Calculated properties

trigonal Bi3Te2Se [P3m1] (uniaxial strain ∥ [1-100]: -4.5%) was studied in PBE+D3(BJ), where its cell volume per atom equals 31.4 Å³/atom.

AlPb2TaO6 [Pmm2] was studied in PBE, where its directionally averaged hole effective mass (harmonic mean) equals 0.507 m0.